Simulation summary

C (Fd-3m), N on C's site next to O on C's site, charge 0, spin 1/2, about Cs symmetry, nucleus: C with 4 C at 1.49 to 1.55 Å, 1.49 Å from the atom with the most spin by r2SCAN on HSE06 geometries (remark: in a test radical the isotropic part was over 25% off the all-electron value) → A_iso(¹³C) -22.9 MHz, dipolar ¹³C hyperfine coupling constant T (A∥ = a_iso + 2T) 0.89 MHz
4H-SiC, Tc-on-Si substitution, 4H polytype, charge 0, spin 1/2, on the quasi-cubic site of Si, about C1 symmetry, nucleus: C with 3 Si at 1.87 to 1.88 Å and 1 Tc at 2.04 Å, 2.04 Å from the atom with the most spin by r2SCAN on HSE06 geometries (remark: in a test radical the isotropic part was over 25% off the all-electron value) → A_iso(¹³C) -9.14 MHz, dipolar ¹³C hyperfine coupling constant T (A∥ = a_iso + 2T) 1.81 MHz